Simulation summary

At the HSE06 level, TlMnTiS3 (Cmcm) shows a theoretical electronic band gap of 1.19 eV.
At the HSE06 level, NaLi2US4 (I-4m2) shows a theoretical electronic band gap of 2.26 eV.